* amorphous Ga2O3, O vacancy holding one H (charge 0; as H on metal; the missing O was bonded to 3 Ga; nearest metals Ga at 1.9 Å, Ga at 2.2 Å, Ga at 2.3 Å, Ga at 3.0 Å and Ga at 3.5 Å): HSE06 on r2SCAN geometries (remark: not checked against measurements; a learned potential made the glass; this form is never the stable one in HSE06) standard deviation of the whole ESR pattern from In, Ga and H hyperfine splittings 174.4 mT, standard deviation of the whole ESR pattern from In, Ga and H hyperfine splittings (without the nucleus that adds most) 8.2 mT, participation ratio of the spin (as a share of a cell of about 180 atoms) 0.018
* a-In–Ga–Zn–O with cation ratio In:Ga:Zn = 4:2:3, O vacancy with one H 2.8 Å away (charge 0; as H on metal; the missing O was bonded to 2 In and 1 Ga; the metals nearest to the vacant site are Ga at 1.8 Å, Ga at 2.3 Å, In at 2.4 Å, Zn at 2.5 Å and In at 2.9 Å): HSE06 on r2SCAN geometries (remark: not checked against measurements; a learned potential made the glass; it may ionize in a larger cell; this form is never the stable one in HSE06) standard deviation of the whole ESR pattern from In, Ga and H hyperfine splittings 101.7 mT, standard deviation of the whole ESR pattern from In, Ga and H hyperfine splittings (without the nucleus that adds most) 18.1 mT, participation ratio of the spin (as a share of a cell of about 170 atoms) 0.027
* low-density a-InGaZnO4 (ρ = 4.75 g/cm³), O vacancy with one H 4.1 Å away (charge 0; as H on metal; the missing O was bonded to 1 In and 2 Ga; the metals nearest to the vacant site are In at 1.7 Å, Ga at 2.3 Å, Zn at 2.3 Å, Zn at 3.8 Å and Ga at 3.8 Å): LAK on r2SCAN geometries (remark: not checked against measurements; a learned potential made the glass; this form is never the stable one in HSE06) standard deviation of the whole ESR pattern from In, Ga and H hyperfine splittings 559.2 mT, standard deviation of the whole ESR pattern from In, Ga and H hyperfine splittings (without the nucleus that adds most) 5.6 mT, participation ratio of the spin (as a share of a cell of about 170 atoms) 0.028
* amorphous ternary oxide containing indium and gallium in a mole ratio of 1 to 5, O vacancy holding one H (charge 0; as H on metal; the missing O was bonded to 1 In and 2 Ga; nearest metals Ga at 1.9 Å, In at 2.2 Å, Ga at 2.3 Å, Ga at 3.1 Å and Ga at 3.5 Å): HSE06 on r2SCAN geometries (remark: not checked against measurements; a learned potential made the glass; this form is never the stable one in HSE06) standard deviation of the whole ESR pattern from In, Ga and H hyperfine splittings 399.2 mT, standard deviation of the whole ESR pattern from In, Ga and H hyperfine splittings (without the nucleus that adds most) 20.4 mT, participation ratio of the spin (as a share of a cell of about 180 atoms) 0.033
* amorphous ternary oxide containing gallium and zinc in a mole ratio of 1 to 1, O vacancy holding one H (charge 0; as H on metal; the missing O was bonded to 2 Ga and 2 Zn; nearest metals Zn at 1.8 Å, Ga at 2.1 Å, Zn at 2.6 Å, Ga at 2.8 Å and Zn at 3.1 Å): HSE06 on r2SCAN geometries (remark: not checked against measurements; a learned potential made the glass; it may ionize in a larger cell; this form is never the stable one in HSE06) standard deviation of the whole ESR pattern from In, Ga and H hyperfine splittings 106.7 mT, standard deviation of the whole ESR pattern from In, Ga and H hyperfine splittings (without the nucleus that adds most) 6.0 mT, participation ratio of the spin (as a share of a cell of about 160 atoms) 0.033